First-principles data

transition-state theory on rev-vdW-DF2//r²SCAN+rVV10 predicts that the reaction C5H15N2OSi* + H* → C5H16N2OSi at a full inhibitor layer of tris(dimethylamino)(methyl)silane (bound by SiMe(NMe2)3 + H* → SiC5H15N2* + C2H7N; 1.4 per nm²) on amorphous SiO2 with 4.1 OH per nm² (1.45 nm² cell) (remark: r2SCAN+rVV10 missed its lab check on layers' densities and losses; no saddle was found; one patch of a glass that a learned potential made; the slab has a lower form; with estimated vibrations) has a log10 of the net turnover frequency in s⁻¹ at 150 °C, neglecting competing reactions of -36.4, a log10 of the net turnover frequency in s⁻¹ at 250 °C, neglecting competing reactions of -25.6, a log10 of the net turnover frequency in s⁻¹ at 350 °C, neglecting competing reactions of -18.3 and a log10 of the net turnover frequency in s⁻¹ at 450 °C, neglecting competing reactions of -13.1.
transition-state theory on HSE06-D3(BJ)//r²SCAN+rVV10 gives the reaction N-H* + MoCl5 → N-MoCl4* + HCl at a full inhibitor layer of CF3C2H4SH (bound by CF3C2H4SH + NH2* → C3H4SF3* + NH3; 3.4 per nm²), less one molecule per cell, on amorphous Si$_3$N$_4$ with 4.3×10¹⁴ cm⁻² NH$_2$ and 4.3×10¹⁴ cm⁻² NH (1.16 nm² slab cell, gas phase at 10 Pa) (remark: not checked against measurements; from a constrained structure, not a true saddle; its edge-sharing tetrahedra may be unusually reactive; one patch of a glass that a learned potential made; the reference layer relaxed to a lower form; the slab has a lower form; with estimated vibrations) a log10 of the net turnover frequency in s⁻¹ at 250 °C, neglecting competing reactions of 0.7, a log10 of the net turnover frequency in s⁻¹ at 400 °C, neglecting competing reactions of 0.0 and a log10 of the net turnover frequency in s⁻¹ at 550 °C, neglecting competing reactions of -0.3.
transition-state theory on HSE06-D3(BJ)//r²SCAN+rVV10 gives the reaction C2H5O* + H2 → EtOH + H* at a full inhibitor layer of ethanol (bound by EtOH + OH* → C2H5O* + H2O; 5.9 per nm²) on amorphous HfO$_2$ surface bearing 6.7 OH groups per nm² (1.19 nm² slab cell, gas phase at 10 Pa) (remark: r2SCAN+rVV10 missed its lab check on layers' densities and losses; one patch of a glass that a learned potential made; the reference surface relaxed to a lower form) a log10 of the net turnover frequency in s⁻¹ at 150 °C, neglecting competing reactions of -11.1, a log10 of the net turnover frequency in s⁻¹ at 250 °C, neglecting competing reactions of -8.0, a log10 of the net turnover frequency in s⁻¹ at 350 °C, neglecting competing reactions of -6.2 and a log10 of the net turnover frequency in s⁻¹ at 450 °C, neglecting competing reactions of -4.9.
transition-state theory on optB88-vdW//r²SCAN+rVV10 predicts that the reaction CH3S* → CH3* + S* at a full inhibitor layer of methanethiol (bound by MeSH → CH3S* + ½ H2; 8.1 per nm²) on clean (110) surface of tungsten (lateral cell area: 1.48 nm²) (remark: r2SCAN+rVV10 missed its lab check on layers' densities and losses; a higher saddle may lie on the way; other bonds change too; the product can fall back, so it assumes a further step that takes 1 s; the products may lie far above their lowest places) has a log10 of the net turnover frequency in s⁻¹ at 150 °C, neglecting competing reactions of -2.9, a log10 of the net turnover frequency in s⁻¹ at 250 °C, neglecting competing reactions of -2.3, a log10 of the net turnover frequency in s⁻¹ at 350 °C, neglecting competing reactions of -2.0 and a log10 of the net turnover frequency in s⁻¹ at 450 °C, neglecting competing reactions of -1.7.
transition-state theory on optB88-vdW//r²SCAN+rVV10 gives the reaction RuO4 → RuO3* + O* at a full inhibitor layer of benzenethiol (bound by PhSH → C6H5* + S* + ½ H2; 1.9 per nm²), less one molecule per cell, on bare Ru(0001) (1.57 nm² cell, gas at 10 Pa) (remark: not checked against measurements; a higher saddle may lie on the way; a structure isn't fully relaxed; from a constrained structure, not a true saddle; its electronic state is in doubt; with estimated vibrations) a log10 of the net turnover frequency in s⁻¹ at 150 °C, neglecting competing reactions of 4.3.
transition-state theory on rev-vdW-DF2//r²SCAN+rVV10 gives the reaction Ru(tmm)(CO)3 → Ru(tmm)(CO)2* + CO (Ru(tmm)(CO)3 = tricarbonyl(trimethylenemethane)ruthenium) at a full inhibitor layer of ethanol (bound by EtOH + OH* → C2H5O* + H2O; 5.4 per nm²), less one molecule per cell, on amorphous Al$_2$O$_3$ surface bearing 7.2 OH groups per nm² (1.11 nm² slab cell, gas phase at 10 Pa) (remark: not checked against measurements; a product has no bond to the surface, and might desorb; no saddle was found; one patch of a glass that a learned potential made; the products lie above the transition state; the slab has a lower form; with estimated vibrations) a log10 of the net turnover frequency in s⁻¹ at 150 °C, neglecting competing reactions of -24.8, a log10 of the net turnover frequency in s⁻¹ at 250 °C, neglecting competing reactions of -19.9 and a log10 of the net turnover frequency in s⁻¹ at 350 °C, neglecting competing reactions of -16.6.